{"compound": "InGaZnO4 quenched into the amorphous state at 3 K ps⁻¹", "system": "O atom (bonded to 1 In, 1 Ga and 2 Zn; to 1 Ga and 2 Zn without the defect; 3.94 Å from the defect) at an O vacancy (charge 0; the missing O was bonded to 3 Ga; nearest metals Ga at 1.7 Å, Ga at 1.9 Å, Ga at 2.4 Å, Ga at 2.8 Å and Zn at 3.3 Å)", "method": "DFT-r2SCAN", "remark": "such values missed their lab check; a learned potential made the glass; the sign means little, as η is near 1", "NQCC C_Q for ¹⁷O [MHz]": 2.16, "asymmetry ηQ of the quadrupole coupling tensor": 0.91}